dimerized Si0.5Ge0.5(100) with OH at the Si end and H at the Ge end of each dimer, on alternating sides of the row, etch step (*Ge)2(*GeH)Si(OH) + HBr(g) → (*Ge)(*GeH)SiBr(OH) + *GeH (HBr breaking the Si-Ge back bond), 1.22 nm² slab cell, reaction at the Si with starting bonds of 1.66 Å to O and 2.39, 2.39 and 2.46 Å to Ge, of which the 2.39 Å one is cleaved by r2SCAN+rVV10 (remark: its k-points omit Γ, so the gap may be too wide; one random arrangement of the alloy) => highest occupied level of the slab (before the step, relative to vacuum) -4.73 eV, lowest unoccupied level of the slab (before the step, relative to vacuum) -3.24 eV
amorphous TiO2, reaction Ti-O + H2S → Ti-SH + H-O of one molecule with one Ti-O bond, at one 1.96 Å bond picked as typical, with the attacked Ti bonded to 6 O, and the leaving O to 3 Ti at angles of 99° and 102° to the bond by r2SCAN+rVV10 (remark: this method missed its lab check on reaction energies; a learned potential made the glass; other bonds change too; the search is unsure in glasses with a metal; the attacked bond doesn't fully break) => free energy of reaction (each gas at 1 bar, 25 °C) 3.06 eV, free energy of reaction (each gas at 1 bar, 400 °C) 3.77 eV, free energy of reaction (each gas at 1 bar, 900 °C) 4.68 eV
wurtzite AlN (P63mc), Ti on Al's site, net spin 0 μB at charge +1 and 1 μB at charge 0 by DD-r2SCAN (remark: such values missed their lab check) => vertical emission energy if radiative (electron capture at charge +1) 1.81 eV, vertical photoionization energy (electron release from charge 0) 3.64 eV, vertical emission energy if radiative (hole capture at charge 0) 3.01 eV, vertical photoionization energy (hole release from charge +1) 4.84 eV
polar orthorhombic ZrO2 (Pca2₁) with N on 3.12% of anion sites, charge-compensated by vacancies on 1.56% of O sites, biaxially strained (0%) (001) film, Zr32O61N2 cell, single-domain polarization reversal passing through the tetragonal phase by DFT (PBEsol) (remark: the same calculation in r2SCAN+rVV10 missed its lab check; real films switch at far lower fields) => intrinsic coercive field from the path's steepest slope (forward) 9.2 MV/cm, intrinsic coercive field from the path's steepest slope (backward) 6.7 MV/cm
scission of a ring bond in cyclo[CCHCHCHCHCH]*, yielding CHCHCHCHCCH*, on W(110) by harmonic transition-state theory on r2SCAN+rVV10//rev-vdW-DF2 (remark: the same calculation in rev-vdW-DF2 missed its lab check on barriers) => log10 of the forward rate constant in s⁻¹ (200 °C) 7.0, log10 of the forward rate constant in s⁻¹ (300 °C) 8.0, log10 of the forward rate constant in s⁻¹ (400 °C) 8.8, log10 of the backward rate constant in s⁻¹ (300 °C) -6.9
clean Ir(111), band of the C-C stretch of CH bonded to two C and Co (mixed with the bend of CH bonded to two C and Co; the higher in wavenumber of 2 such; 2 modes per cell) at the reacting site after the step CoCp(CO)2 → Co(C5H5)(CO)* + CO*, cell area 1.0 nm² by rev-vdW-DF2 (remark: such values missed their lab check in r2SCAN+rVV10; the product may have lower forms) => harmonic wavenumber (intensity-weighted mean) 1339 cm-1
an O vacancy near the interface of Al2SiO5 on GaN(0001), 4.8 Å into the amorphous Al2SiO5 from interface 2, the N face, (000-1), of GaN against Al2SiO5, at a site bonded to 3 Al, Fermi level at the VBM of GaN, against O2 molecules by HSE06 hybrid DFT (remark: one site in one model; includes a wider rearrangement of the stack; not converged with the cell's size; a lower structure may be missing; not checked against measurements) => formation energy (charge +2) -1.96 eV
clean α-Al2O3(0001) surface, Br atom (bonded to Ti, and to Al of the surface; Br-Ti 2.63 Å, Br-surface Al 2.41 Å) of intact adsorbed TiBr4, adsorbed at an areal density of 0.73/nm² by r2SCAN+rVV10 (remark: partly dissociated, with a bond stretched by over 18%) => height above the adsorbate-free surface's top heavy atom 2.7 Å
reaction Zn(C2H5)2(g) + 1/2 [RhCl(CO)2]2(g) → Rh(s) + Zn(C2H5)Cl(g) + 1/2 C2H4(g) + 1/2 C2H6(g) + 2 CO(g) by ωB97M(2) with measured sublimation enthalpies (remark: the same calculation in ωB97M-V missed its lab check) => reaction enthalpy at 298 K 0.18 eV
amorphous GeSe, reaction Ge-Se + NH3 → Ge-NH2 + H-Se of one molecule with one Ge-Se bond, at one 2.4 Å bond picked as typical, with the attacked Ge bonded to 2 Se and 2 Ge, and the leaving Se to 2 Ge at an angle of 96° to the bond by r2SCAN+rVV10 (remark: this method missed its lab check on reaction energies; a learned potential made the glass; other bonds change too; the attacked bond doesn't fully break) => free energy of reaction (each gas at 1 bar, 25 °C) 1.74 eV, free energy of reaction (each gas at 1 bar, 400 °C) 2.35 eV, free energy of reaction (each gas at 1 bar, 900 °C) 3.12 eV
zinc blende GaAs (F-43m), defect pair of a N substitutional on As and Ga on the As site, charge 0, spin 1, about Cs symmetry, nucleus: Ga with 3 As at 2.44 to 2.45 Å and 1 Ga at 2.59 Å, 2.59 Å from the atom with the most spin, mean of 2 alike by DD-PBE0 on HSE06 geometries (remark: the ground state is unsure; the isotropic part lacks core polarization) => isotropic ⁶⁹Ga hyperfine coupling a 159 MHz, axial ⁶⁹Ga hyperfine coupling b (A∥ = a + 2b) 32.4 MHz
γ-InSe in space group R3m with Cd on 6.25% of its In sites, N(Cd) = 1.1×10²¹ cm⁻³, bulk layered material, dopants in the neutral charge state, periodically repeated, on the site beside 3 Se and 1 In below the midplane of its layer (along z), pristine-host r2SCAN+rVV10 cell, 3m point symmetry, without SOC by HSE06 on r2SCAN+rVV10 geometries (remark: not checked against measurements; another form is close in energy, and other methods may prefer it) => Fermi level below the valence band edge (undoped host with as many holes in rigid bands) 0.481 eV, density of states at the Fermi level (undoped host with as many holes in rigid bands) 3.9e+21 per eV per cm³